ullmannite-type NiSbSe by r²SCAN -> magnetic moment per atom 0.0 μ_B/atom
YOI [P4/nmm] by r2SCAN+rVV10 -> magnetic moment per atom 0.0 μ_B/atom